crystal & space group & case & method & remark & result \\
\hline
monoclinic BiSb₃S₆ & P2₁/m, monoclinic & - & r²SCAN+rVV10 & - & shear modulus 18 GPa; Young's modulus 45 GPa \\
trigonal CuPt₈Ni₃ & P3̄m1, trigonal & - & DFT-r2SCAN & - & density 17.61 g/cm³; energy above competing phases 9 meV/atom; cohesive energy 5.41 eV/atom; states at Fermi level 0.48 per eV per atom \\
NiPd3Si4 & Pm & neutral Ni vacancy & DFT-r2SCAN & - & change of the net moment by a vacancy 0.00 μB \\
orthorhombic Y₄PoTe₅ (100) surface & Fdd2, orthorhombic & - & r²SCAN+rVV10 & - & ionization potential 5.11 eV \\
tetragonal ScCu₄Ba₂O₃ & I4/mmm, tetragonal & - & DFT-r2SCAN & - & volume 16.6 Å³ per atom \\
triclinic Al₃LiNa₆Ge₂O₁₂ & P1, triclinic & - & DFT-r2SCAN & - & volume 12.3 Å³ per atom \\
BaLa6Al2ThN6 & Amm2 & - & DFT-r2SCAN & the magnetic order is undecided & largest atomic moment 0.08 μB; size of the spin polarisation at Fermi level 12 % \\
HfTi2O6 & Fddd & - & DFT-HSE06 & - & calculated least direct gap 4.06 eV \\
hexagonal MgSc₂C & P6₃/mmc, hexagonal & - & DFT-r2SCAN & - & shear modulus 36 GPa; Young's modulus 91 GPa \\
trigonal Y₁₁NaC₆ & P3m1, trigonal & - & DFT-r2SCAN & - & volume 23.4 Å³ per atom \\
monoclinic Cu₃₁NiGe₄ & Pm, monoclinic & - & DFT-r2SCAN & - & net moment 0.00 μB per atom \\
orthorhombic AlLaSr₂O₅ & Ima2, orthorhombic & - & PBEsol, at the ground state's structure & - & estimated depth of Ce³⁺'s 5d level below the conduction band 0.60 eV \\
orthorhombic SnPtGe & Cmce, orthorhombic & - & DFT-r2SCAN & - & volume 19.6 Å³ per atom \\
monoclinic AuCsTeSe₂ & C2/m, monoclinic & - & r²SCAN+rVV10 & - & energy of formation -0.55 eV per atom \\
orthorhombic NiVB & Cmcm, orthorhombic & - & DFT-r2SCAN & - & bulk modulus 262 GPa \\
tetragonal AlPdLi₂ (113) surface & P4₂/mmc, tetragonal & - & DFT-r2SCAN & - & work function 3.56 eV \\